When gaseous SbH2(NHtBu)⁻ (doublet, anion of: (tert-butylamido)dihydridoantimony) is calculated with ωB97X-D3(BJ) (remark: the ion is at best metastable), the shortest distance from the central antimony atom to a ligand hydrogen atom is 1.713 angstrom, the longest Sb–H distance from the central atom to a ligand is 1.814 angstrom, the Sb–N interatomic distance is 2.330 angstrom, the θ(H–Sb–H) is 85 °, the minimum H-Sb-N angle is 84 ° and the maximum bond angle θ(H-Sb-N) is 139 °.